Calculated properties

DFT (PBEsol) run on CuCo2Ge2 [P2/c] (remark: doubtful: it relaxed to a cell whose proportions differ from the given one's by over 8%) finished: DOS within ~0.4 eV of EF = 0.605 states/eV per atom, spin polarization around the Fermi energy = -4.28 %, maximum local spin moment = 0.268 μ_B
MS-PBEl run on tetragonal In₃SbSe₂ [#139], neutral In antisite on the Sb site (In_Sb), 30-atom cell finished: DOS within ~0.4 eV of EF = 0.311 states/eV per atom
mBEEF run on tetragonal CuRh [#129], neutral Cu antisite on the Rh site (Cu_Rh), 32-atom cell finished: DOS within ~0.4 eV of EF = 0.884 states/eV per atom
DFT (PBEsol) run on monoclinic C₂Hf₃N₃Zr₂ [#8], neutral N antisite on the C site (N_C) (next to 6 Hf), 30-atom cell finished: DOS within ~0.4 eV of EF = 0.250 states/eV per atom
DFT (LDA) run on CaZrCu2 [P4/mmm], neutral Cu-on-Zr antisite, 32-atom cell finished: DOS within ~0.4 eV of EF = 0.783 states/eV per atom
v2-sregTM run on orthorhombic CaIn₄Rh [#51] finished: DOS within ~0.4 eV of EF = 0.283 states/eV per atom
DFT (r2SCAN) run on cubic NbO [#221], S atom occupying an O lattice site (S_O), 1 in 12 finished: DOS within ~0.4 eV of EF = 0.382 states/eV per atom
hybrid DFT (HSE06) run on monoclinic Au₂Pb₄Sr₃ [#12] finished: DOS within ~0.4 eV of EF = 0.331 states/eV per atom
HSE06+D3(BJ) run on Nb2Pt3S6Se4 [P3m1], neutral S vacancy (site 1 of 6), 45-atom cell finished: DOS within ~0.4 eV of EF = 0.169 states/eV per atom
DFT (PBEsol) run on tetragonal Mo₂TaW [#123] finished: DOS within ~0.4 eV of EF = 0.475 states/eV per atom
hybrid DFT (HSE06) run on MnGaGe [P4/nmm], Co substituting for Ge, 1 in 8 finished: DOS within ~0.4 eV of EF = 0.286 states/eV per atom, spin polarization around the Fermi energy = -17.18 %, cell spin magnetic moment = 27.59 μ_B, maximum local spin moment = 3.545 μ_B
DFT (LDA) run on tetragonal Al₃Cu₂Ir [#123], neutral N interstitial defect (Nᵢ), 24-atom cell finished: DOS within ~0.4 eV of EF = 0.283 states/eV per atom
rVV10 run on hexagonal GaTe, Na atom occupying a Te lattice site (Na_Te), 1 in 16 finished: DOS within ~0.4 eV of EF = 0.143 states/eV per atom
hybrid DFT (HSE06) run on cubic HfIrMoZr [#216] finished: DOS within ~0.4 eV of EF = 0.613 states/eV per atom
DFT (r2SCAN) run on corundum-type Ti2O3 [R-3c], Ge substituting for Ti, 1 in 16 finished: DOS within ~0.4 eV of EF = 0.439 states/eV per atom
HISS run on tetragonal CuGa₃Y₂Zn₄ [#115] finished: DOS within ~0.4 eV of EF = 0.261 states/eV per atom